{"compound": "amorphous Ga₂O₃ (a-Ga₂O₃)", "system": "H atom (neighbours Ga at 1.60 Å (which has 4 O), Ga at 1.81 Å (3 O); nearest O at 2.38 and 2.58 Å; H at 2.22 Å) at an O vacancy holding two H (charge 0; as two H on metals; the missing O was bonded to 3 Ga; nearest metals Ga at 1.6 Å, Ga at 1.8 Å, Ga at 2.7 Å, Ga at 2.8 Å and Ga at 3.4 Å)", "method": "HSE06 on r2SCAN geometries", "remark": "such values missed their lab check, which had only other elements; a learned potential made the glass", "C_Q (e²qQ/h) of ²H [MHz]": 0.091, "EFG tensor asymmetry": 0.13}
{"compound": "CsCl-type OsSi", "system": "r2SCAN-optimized geometry", "method": "LAK", "G/A (ballistic) across (001) [×10¹⁵ S/m²]": 0.430, "G/A (ballistic) across (110) [×10¹⁵ S/m²]": 0.454, "G/A (ballistic) across (111) [×10¹⁵ S/m²]": 0.466}
{"compound": "Ca-doped anatase TiO₂ with 2 Ca substituting for Ti and 2 oxygen vacancies per 8 formula units", "system": "most stable ordering identified (P-1), optimized at zero stress, undistorted anatase axes labeled so that a ≤ b", "method": "DFT-PBEsol", "remark": "not checked against measurements; the anatase cell is probably only metastable; the anatase cell is partly reconstructed", "cell parameter a [angstrom]": 3.631, "cell length b [angstrom]": 4.019, "lattice parameter c [angstrom]": 10.546, "V per formula unit [Å³]": 38.41, "largest deviation of α, β or γ from 90° [deg]": 2.3}
{"compound": "monoclinic HfO2", "space_group": "P21/c", "system": "interstitial Mo, charge +1, spin 1/2, about C1 symmetry, nucleus: Mo with 6 O at 2.10 to 2.23 Å and 3 Hf at 2.58 to 2.70 Å, part of the defect and with the most spin", "method": "r2SCAN on HSE06 geometries", "N↑ − N↓ in the atom's Voronoi cell [electrons]": 0.775}
{"compound": "amorphous Si3N4 with 4.3 NH2 and 4.3 NH per nm²", "system": "reaction NH2* + benzaldehyde → N=C7H6* + H2O, 1.16 nm² cell", "method": "optB88-vdW//r2SCAN+rVV10", "remark": "r2SCAN+rVV10 missed its lab check on barriers; its edge-sharing tetrahedra may be unusually reactive; one patch of a glass that a learned potential made; the saddle may be that of another motion; the slab has a lower form", "surface reaction barrier starting from the adsorbed state [eV]": 1.64, "TS energy relative to separated reactants [eV]": 0.75}
{"compound": "gas-phase reaction GeH3Cl → GeH2Cl + H", "method": "PBE0-D3(BJ)", "Ge-H bond length to the leaving ligand in the reactant [angstrom]": 1.523, "cumulative Wiberg-Mayer bond order of the leaving ligand to the remaining fragment": 0.94, "relaxed force constant of the dissociating bond [N/m]": 276, "Bader charge of the leaving ligand in the reactant [e]": -0.32, "vertical bond dissociation energy, electronic energy only [kJ mol⁻¹]": 352}
{"compound": "La-doped wurtzite AlN with La on 16.7% of cation sites", "system": "Al₄₀La₈N₄₈ SQS (one configuration), (0001) film strained biaxially by -2%, homogeneous +P to -P or reverse switching through the layered hexagonal structure", "method": "DFT (LDA)", "remark": "not checked against measurements", "barrier height for polarization switching [meV per formula unit]": 476.1, "total energy change on polarization reversal with the dopant configuration frozen [meV per formula unit]": 10.4, "half the switched polarization along c [μC/cm²]": 132.9}
{"compound": "polar Pca2₁ phase of ZrO₂ with 6.25 cat.% Y and 6.25 cat.% Nb", "system": "Zr₂₈Y₂Nb₂O₆₄ SQS supercell, one configuration, matched to the polar phase's (001) plane at -2% biaxial strain, own lowest-energy orientation", "method": "DFT-PBEsol", "remark": "not checked against measurements", "shortest lattice parameter of the pseudocubic cell [angstrom]": 4.957, "middle pseudocubic lattice parameter [angstrom]": 5.156, "longest edge of the pseudocubic cell [angstrom]": 5.280}
{"compound": "low-density a-InGaZnO₄ (ρ = 5.24 g/cm³)", "system": "O atom (bonded to 1 In, 1 Ga and 1 Zn; 3.03 Å from the defect) at an O vacancy holding two H (charge +2; as one H on metal and a hydroxyl; the missing O was bonded to 2 Ga and 1 Zn; nearest metals Ga at 1.9 Å, Ga at 1.9 Å, Zn at 2.6 Å, In at 3.6 Å and Ga at 3.8 Å)", "method": "DFT (r2SCAN)", "remark": "not checked against measurements; a learned potential made the glass; without the cell's charged background, about 0.2 eV higher per unit of positive charge; with the core hole its sign may differ", "initial-state oxygen 1s core-electron binding energy minus its mean value in the film without defects [eV]": 0.51, "initial-state contribution to the O 1s binding energy shift, referenced to the same atom with no defect present [eV]": 0.26}
{"compound": "BN adsorbed on Al/Sc-terminated Al3Sc(111)", "method": "r2SCAN+rVV10//rev-vdW-DF2", "remark": "the same calculation in rev-vdW-DF2 missed its lab check", "reaction energy to form it from the gases BH₃, NH₃ and H₂ [eV]": -1.22}
{"compound": "SiO2 on Si(111)", "system": "O vacancy (charge 0; 5.1 Å into the amorphous SiO2 from the interface; nearest its centre are Si at 1.3 Å, Si at 1.4 Å and O at 2.3 Å) in a stack", "method": "PBEsol on HSE06 geometries", "remark": "atoms' shifts narrowly missed their lab check; one small model of the interface", "defect-induced Si 2p BE shift in the initial-state approximation (one atom, 1.3 Å from the defect center) [eV]": -0.09, "defect-induced Si 2p BE shift in the initial-state approximation (one atom, 1.4 Å from the defect center) [eV]": -0.14, "defect-induced O 1s BE shift in the initial-state approximation (one atom, 2.3 Å from the defect center) [eV]": 0.07, "initial-state O 1s core-electron binding energy shift (ΔCEBE) induced by the defect on one atom lying 2.4 Å from its centre, the lower in value of 2 classes at that radius [eV]": 0.02, "change in O 1s binding energy on introducing the defect (initial-state model, single atom, higher in value of 2 kinds of site 2.4 Å from the defect centre) [eV]": 0.11, "initial-state O 1s core-electron binding energy shift (ΔCEBE) induced by the defect on one atom lying 2.5 Å from its centre, the lower in value of 2 classes at that radius [eV]": -0.05}
{"compound": "bare C54-TiSi2(001)", "system": "tetrakis(dimethylamido)hafnium adsorbed on a full inhibitor layer of trimethoxy(propyl)silane (bound by Si(nPr)(OMe)3 → SiC5H13O2* + CH3O*; 1.3 per nm²), 1.57 nm² cell, gas at 10 Pa", "method": "transition-state theory on optB88-vdW//r2SCAN+rVV10", "remark": "not checked against measurements; the slab has a lower form; with estimated vibrations", "log10 of the fractional coverage of physisorbed or chemisorbed intact molecules in equilibrium with the gas at 250 °C, not counting reactions": -6.3}
{"compound": "isolated Ca atom on a suspended pristine 1H-WS₂ monolayer", "system": "at the transition state for crossing the sheet", "method": "r2SCAN+rVV10", "absolute out-of-plane displacement from the sheet mid-plane [angstrom]": 0.00, "Ca Bader charge [e]": 1.16, "Hirshfeld moment on Ca [μB]": 0.00, "net spin magnetization [μB]": 0, "minimum Ca–W distance [angstrom]": 2.30, "minimum Ca–S distance [angstrom]": 2.42}
{"compound": "a-SiO₂ with an OH site density of 4.1 sites/nm²", "system": "reaction O-[C4H12NSi]* + Mo(NtBu)2(NMe2)2 → O-Mo(NtBu)2(NMe2)* + [C4H12NSi]NMe2 (Mo(NtBu)2(NMe2)2 = bis(tert-butylimido)bis(dimethylamido)molybdenum) at a full inhibitor layer of bis(dimethylamino)dimethylsilane (bound by SiMe2(NMe2)2 + H* → SiC4H12N* + C2H7N; 2.1 per nm²), A = 1.45 nm² per cell", "method": "optB88-vdW//r2SCAN+rVV10", "remark": "not checked against measurements; from a constrained structure, not a true saddle; one patch of a glass that a learned potential made; the slab has a lower form", "TS energy relative to separated reactants [eV]": 0.97, "surface reaction barrier starting from the adsorbed state [eV]": 2.11}
{"compound": "Pca2_1 ZrO₂ (111) slab in vacuum (2 cation layers)", "system": "polar c axis, 46 Å² surface cell with 4 H₂O adsorbed per face and 1 H⁺ moved from the P+ face to the P− face", "method": "r2SCAN+rVV10", "remark": "not checked against measurements; some molecules are loosely bound and turn easily; sensitive to the arrangement of H; the k-mesh can miss a band edge", "EA (bulk band edge, positive polar face) [eV]": 1.80, "χ (bulk CBM, P⁻ surface) [eV]": 1.16}
{"compound": "the gas-phase ion-pair formation e⁻ + EtNH2 → C2H5⁺ + NH2⁻ + e⁻", "system": "parent molecule: ethylamine", "method": "PBE0-D3(BJ)//ωB97X-D3(BJ)", "remark": "not checked against measurements", "0 K thermochemical limit for the reaction [eV]": 11.11}